We ran DFT (PBE) on MgCdZnO3 (space group P3m1) (+2% biaxial strain in the (11-20) plane) and found that its electron effective mass m* is 0.20 m_0.
When Al2O3 (space group R-3) (-3% biaxial strain in the (0001) plane) is calculated with mBJ, the electron effective mass m* is 0.44 m_0.
We ran DFT (PBEsol) on CuPt-ordered InGaP$_2$ (+1.5% biaxial strain in the (0001) plane, other dimensions held) and found that its electron effective mass m* is 0.05 m_0. Measurements on InGaP2 (partially ordered, R3m) find an electron mass of 0.08 m_e (film, from linear shift of interface free-electron to acceptor line in GaAs/InGaP2 heterostructure, magneto-photoluminescence).
We ran optB88-vdW on CsLiTa$_2$O$_6$ (space group No. 225) and found that its electron effective mass m* is 0.40 m_0.
We ran r2SCAN meta-GGA on 1T-VCl2 (space group P-3m1) (remark: not the ground state) and found that its electron effective mass m* is 1.10 m_0.
When Al2InGaO6 (space group P-3m1) (+0.75% uniaxial strain along [0001]) is calculated with DFT-LDA, the electron effective mass m* is 0.29 m_0.
When InAl6Sb5As2 (space group Imm2) is calculated with optB88-vdW, the electron effective mass m* is 0.11 m_0.
We ran DFT (PBE) on Ga$_6$AsN$_5$ (space group No. 157) (-0.8% biaxial strain in the (0001) plane) and found that its electron effective mass m* is 0.11 m_0.
We ran DFT (PBEsol) on Al2GeSiO7 (space group Cm) and found that its electron effective mass m* is 0.45 m_0.
When Sr$_2$Ca$_2$Bi$_2$O (space group No. 44) is calculated with DFT (PBE) (remark: doubtful), the electron effective mass m* is 0.10 m_0.
When SnSi$_5$Ge$_6$ (space group No. 25) is calculated with GLLB-SC, the electron effective mass m* is 0.27 m_0.
We ran PW91 on Cd2ZnTe3 (space group Imm2) and found that its electron effective mass m* is 0.07 m_0.